| Compound | Symmetry | Case | Theory | Remark | CBM depth below vacuum [eV] |
|---|---|---|---|---|---|
| strontium dithionate (SrS<sub>2</sub>O<sub>6</sub>) | - | Cl dopant on a S site (Cl<sub>S</sub>) in a sheet, 25% Cl | MS2 | doubtful | 5.05 |
| tetragonal cadmium mercury sulfide (CdHgS<sub>2</sub>) | No. 115 | (1 0 0) face, 18.6 Å film | HISS | - | 4.72 |
| tetragonal RbCl<sub>2</sub>F(1 1 0) slab | No. 123 | 11.2 Å film | r2SCAN+rVV10 | - | 3.61 |
| LiLuTe2 | R-3m | (11-20) surface, 10.5 Å film | r2SCAN+SOC | - | 3.59 |
| tetragonal Ca<sub>2</sub>AsH(1 0 0) slab | No. 129 | 8.7 Å film | N12 | - | 1.49 |
| rhombohedral In<sub>4</sub>AlN<sub>3</sub>P<sub>2</sub>(11-20) slab | No. 160 | 5.5 Å film | HSE06 | - | 4.20 |
| rhombohedral barium bismuth oxide (BaBi<sub>2</sub>O<sub>4</sub>) | No. 166 | isolated sheet, 2 layers | r2SCAN+D3(BJ) | - | 2.04 |
| monoclinic Zr<sub>4</sub>S<sub>7</sub>Se | No. 8 | isolated sheet, 3 layers | r2SCAN+D3(BJ) | - | 5.32 |
| AgGaTe2 | P21/c | (010) surface, 8.2 Å film | BEEF-vdW | - | 4.13 |
| RbTiSe2 | - | (001) film, about 8 Å thick (on the ordered crystal's own axes), with Te for the outermost Se | HSE06 | - | 3.96 |
| WMoS3Se | C2/m | sheet, 1 layer | HSEsol | doubtful | 3.80 |
| rhombohedral uranyl fluoride (UO<sub>2</sub>F<sub>2</sub>) | No. 166 | isolated sheet, 2 layers | r2SCAN+D3(BJ) | - | 6.40 |